With PBEsol0+SOC, we obtain for Mg2Cd4SeSTe4 [C2, No. 5] a mixing energy relative to MgCd2SeTe2 and MgCd2STe2 in the C2 structure of -0.219 meV per atom.